First-principles data

formula	theory	remark	result
amorphous silicon lanthanum oxynitride (La/(Si+La) = 0.36, N/(N+O) = 0.21)	HSE06	a learned potential made the glass	calculated band gap E$_g$ including band-tail states 4.53 eV
amorphous Si52Mg25P23 oxide	r2SCAN with HSE06's shift	a learned potential made the glass	calculated Tauc optical gap 7.00 eV; RI at 633 nm 1.502
a-Sn$_{0.08}$Si$_{0.16}$Se$_{0.55}$S$_{0.21}$	r2SCAN+rVV10	a learned potential made the glass	mass density 3.541 g/cc; E-modulus 11.3 GPa; mean coordination number 2.52; mean bond distance 2.333 Å; formation energy per atom (E$_{form}$) -0.288 eV per atom
amorphous Sb31As18S41Se10	r2SCAN+rVV10	a learned potential made the glass	mass density 4.287 g/cc; E-modulus 18.9 GPa; mean coordination number 2.55; mean bond distance 2.507 Å; formation energy per atom (E$_{form}$) -0.129 eV per atom
amorphous Ge28Sb18Se54	r2SCAN+rVV10	a learned potential made the glass	mass density 4.943 g/cc; E-modulus 24.8 GPa; mean coordination number 2.79; mean bond distance 2.532 Å; formation energy per atom (E$_{form}$) -0.152 eV per atom
amorphous Al34Hf29La19Mg18 oxide	r²SCAN	a learned potential made the glass	static dielectric constant ε$_0$ 15.1
a-Ge$_{0.34}$Se$_{0.23}$S$_{0.43}$	r²SCAN	a learned potential made the glass	static dielectric constant ε$_0$ 7.15
a-Si$_{0.95}$Al$_{0.05}$O$_{1.98}$	r²SCAN	a learned potential made the glass	formation energy per atom (ΔE$_f$) -2.914 eV per atom
a-Si$_{0.06}$As$_{0.05}$Te$_{0.1}$Se$_{0.79}$	r2SCAN with HSE06's shift	a learned potential made the glass	RI at 1550 nm 2.818
a-Al$_{0.85}$Si$_{0.09}$Hf$_{0.06}$O$_{1.57}$	r2SCAN+rVV10	a learned potential made the glass	mass density 3.588 g/cc; E-modulus 150 GPa; average cation coordination number 4.67; mean bond distance 1.823 Å; formation energy per atom (E$_{form}$) -3.22 eV per atom
a-Si–C–N (88 at.% Si, 5 at.% C and 7 at.% N, mass density 2.356 g cm⁻³)	r2SCAN with HSE06's shift	a learned potential made the glass; this method failed a lab check: refractive index	RI at 633 nm 4.269
amorphous La44Si36Ta13Al7 oxynitride with 5% N	r²SCAN	a learned potential made the glass	calculated band gap E$_g$ including band-tail states 3.84 eV